| formula | space group | case | method | remark | result |
|---|---|---|---|---|---|
| Y3Co2Ga | P4/mmm | -0.75% biaxial strain in the (001) plane | DFT-HSE06 | - | average DOS within approximately ±0.2 eV of the Fermi level 0.403 states/eV per atom; degree of spin polarisation around E_F 4.32 %; maximum local spin moment 1.685 μB; E_strain 1.130 meV atom⁻¹; ⟨σ_∥⟩ (tension positive) -1.008 GPa |
| KGeAs | P63mc | - | DFT-PBEsol | - | electron effective mass m* 0.11 m_e |
| Cs2Sn2Cl5I | Amm2 | +2% (001) biaxial strain | DFT-HSE06 | without LO-TO splitting | highest optical phonon frequency at Γ 267 1/cm |
| Lu-Al compound LuAl | Pm-3m | - | DFT-r2SCAN | - | average volume per atom 21.4 Å³ per atom |
| AgAlB4 (silver aluminum boride) | Immm | - | DFT-PBEsol | - | lowest zone-center optical phonon frequency (negative if imaginary) -52.19 1/cm |
| La2CuSi (lanthanum copper silicide) | Fm-3m | - | DFT-PBEsol | - | average DOS within approximately ±0.2 eV of the Fermi level 0.863 states/eV per atom; mean carrier speed at the Fermi energy 2.865 10⁵ m/s; G_H 20.74 GPa; Young's modulus (Voigt–Reuss–Hill average) 56.18 GPa; c11 85.44 GPa; c12 53.63 GPa |
| Sr2Ru4Si2AsP | Amm2 | - | DFT-r2SCAN | - | heat of formation -0.84 eV atom⁻¹ |
| ScAg3As2O8 | C2/m | - | vdW-DF-C09 | - | electron effective mass m* 0.36 m_e |
| AuHg2GaS4 | I-42m | - | DFT-HSE06 | - | electron effective mass m* 0.08 m_e |
| Tl2Cu6SeS3 | Cm | - | PET-OMat-S (machine-learned potential) | - | G_H 13.31 GPa; Young's modulus (Voigt–Reuss–Hill average) 35.86 GPa; frequency of the highest optical mode at Γ in the computed cell 318.5 1/cm; ΔE_mix vs. C2/m TlCu3Se2 and C2/m TlCu3S2 2.763 meV atom⁻¹; Poisson's ratio (Hill) 0.347; longitudinal sound velocity v_l (polycrystalline) 2.828 km/s |
| CaGeO3 perovskite | Pnma | -1.5% biaxial strain in the (100) plane | G0W0+BSE | - | n(589 nm) with excitonic effects 1.939 |
| NaLuBi2O6 (sodium lutetium bismuth oxide) | R3 | - | BLYP | - | calculated smallest direct gap 0.628 eV |
| Al2SeSCl2 | Pm | - | SG4 | doubtful: it includes the strain energy of another functional's geometry | ΔE_mix vs. P3m1 AlSCl and P3m1 AlSeCl 2.153 meV atom⁻¹ |
| Mg-Ru-Sn compound MgRuSn | Pmmm | - | DFT-PBEsol | - | heat of formation -0.13 eV atom⁻¹ |
| LiPbTeF | P4/nmm | 6 GPa | DFT-PBEsol | - | average volume per atom 19.2 Å³ per atom |
| Ti4CuGaC2 (titanium copper gallium carbide) | P-6m2 | - | rMS-RPBEl | doubtful: it includes the strain energy of another functional's geometry | heat of formation -0.62 eV atom⁻¹ |